Simulation summary

ScNbSi (#129), (100) surface, 9.6 Å thick film
functional: r²SCAN+rVV10
remark: doubtful: it includes the strain energy of another functional's geometry
surface energy: 2.26 J/m²

RbAuBr4 (P21/c), (001) surface, 8.7 Å film
functional: PET-MAD-S 1.6 (machine-learned potential)
surface energy: 0.11 J/m²

PdTl2 (#140), (101) surface, 8.7 Å thick film
functional: r2SCAN
surface energy: 0.53 J/m²

Ca4AuSnN2 (#38), (010) surface, 3.5 Å thick film
functional: optB88-vdW
remark: doubtful: it includes the strain energy of another functional's geometry
surface energy: 0.97 J/m²

Hf3CoGa3 (#12), (001) surface, 12.4 Å thick film
functional: PET-OMat-S (machine-learned potential)
surface energy: 1.85 J/m²

MnFe5Co2 (#35), (010) surface, 9.9 Å thick film
functional: MACE-MPA-0 (machine-learned potential)
surface energy: 2.37 J/m²

RhNi3 (#194), (0001) surface, 4.1 Å thick film
functional: SevenNet-0 (machine-learned potential)
surface energy: 1.74 J/m²

Ba4SiCl4 (#12), (010) surface, 9.3 Å thick film
functional: PET-MAD-S 1.6+D3(BJ) (machine-learned potential)
surface energy: 0.51 J/m²

Mo4InGeC2 (#187), (11-20) surface, 6.2 Å thick film
functional: PBEsol
surface energy: 2.38 J/m²

Au2Cu2SnBi (I4mm), (100) surface, 4.2 Å film
functional: PBEsol
surface energy: 0.83 J/m²

RhAuCuZn (#216), (110) surface, 6.4 Å thick film
functional: r²SCAN+D3(BJ)+SOC
surface energy: 1.99 J/m²

La5SnTe4 (#87), (100) surface, 10.2 Å thick film
functional: r²SCAN+SOC
remark: doubtful: it includes the strain energy of another functional's geometry
surface energy: 0.73 J/m²

TiMo (#59), (100) surface, 6.6 Å thick film
functional: r2SCAN
surface energy: 2.45 J/m²

SrMg2Pt (R3m), (11-20) surface, 11.5 Å film
functional: r²SCAN+SOC
remark: doubtful: it includes the strain energy of another functional's geometry
surface energy: 0.75 J/m²

Rb2LaOsO6 (#225), (110) surface, 9.0 Å thick film
functional: MACE-MPA-0 (machine-learned potential)
surface energy: 0.72 J/m²

LaSe2 (P21/c), (001) surface, 16.8 Å film
functional: PET-OMat-S (machine-learned potential)
surface energy: 0.63 J/m²